PET-MAD-S 1.6 (machine-learned potential) predicts that B₃Ga₂N₃P₂ in No. 8 (at 5 GPa) has a volume of 10.0 Å³ per atom. PBEsol predicts that a sheet of Ga3As2N has an electron affinity of 4.48 eV.